Computed values

Within LC-ωPBE, Tl2BiP2S7 (space group C2/c) (on the r2SCAN+rVV10 structure) is found to have a calculated Eg (direct) of 7.32 eV.